Calculated properties

When LaH3S3O12 [#173] is calculated with r2SCAN shifted to the HSE06 gap, the onset of direct absorption at 1 per μm is 7.73 eV, the calculated onset above band gap is 0.07 eV, the onset of direct absorption at 10 per μm is 7.96 eV, the direct absorption at 589 nm is 0.00 per μm and the efficiency of an ideal solar cell 0.5 μm thick by direct absorption is 0.0 %. We ran r2SCAN shifted to the HSE06 gap on ZnHg2K3F9 [#164] and found that its onset of direct absorption at 1 per μm is 5.12 eV, its calculated onset above band gap is 1.99 eV, its onset of direct absorption at 10 per μm is 5.71 eV, its direct absorption at 589 nm is 0.00 per μm and its efficiency of an ideal solar cell 0.5 μm thick by direct absorption is 0.2 %. When HfTl2Cl4F2 [#12] is calculated with r2SCAN+rVV10 shifted to the HSE06 gap, the onset of direct absorption at 1 per μm is 5.23 eV, the calculated onset above band gap is 0.27 eV, the onset of direct absorption at 10 per μm is 5.27 eV, the direct absorption at 589 nm is 0.00 per μm and the efficiency of an ideal solar cell 0.5 μm thick by direct absorption is 0.0 %. We ran r2SCAN shifted to the HSE06 gap on ordered Mg0.5Zn0.5O [#166] and found that its onset of direct absorption at 1 per μm is 5.06 eV, its calculated onset above band gap is 0.58 eV, its onset of direct absorption at 10 per μm is 5.57 eV, its direct absorption at 589 nm is 0.00 per μm and its efficiency of an ideal solar cell 0.5 μm thick by direct absorption is 0.0 %. When HfO(SO4) [Pnma] is calculated with r2SCAN shifted to the HSE06 gap, the onset of direct absorption at 1 per μm is 5.97 eV, the calculated onset above band gap is 0.04 eV, the onset of direct absorption at 10 per μm is 6.02 eV, the direct absorption at 589 nm is 0.00 per μm and the efficiency of an ideal solar cell 0.5 μm thick by direct absorption is 0.0 %. When MgCa3S4 [#123] is calculated with r2SCAN shifted to the HSE06 gap, the onset of direct absorption at 1 per μm is 4.16 eV, the calculated onset above band gap is 0.76 eV, the onset of direct absorption at 10 per μm is 4.54 eV, the direct absorption at 589 nm is 0.00 per μm and the efficiency of an ideal solar cell 0.5 μm thick by direct absorption is 0.1 %. When Na2Al2O7B2 [#9] is calculated with r2SCAN shifted to the HSE06 gap, the onset of direct absorption at 1 per μm is 7.09 eV, the calculated onset above band gap is 0.74 eV, the onset of direct absorption at 10 per μm is 7.95 eV, the direct absorption at 589 nm is 0.00 per μm and the efficiency of an ideal solar cell 0.5 μm thick by direct absorption is 0.0 %. When KPb2InCl6 [R3] is calculated with r2SCAN shifted to the HSE06 gap + SOC, the onset of direct absorption at 1 per μm is 3.16 eV, the calculated onset above band gap is 0.25 eV, the onset of direct absorption at 10 per μm is 3.83 eV, the direct absorption at 589 nm is 0.00 per μm and the efficiency of an ideal solar cell 0.5 μm thick by direct absorption is 2.8 %.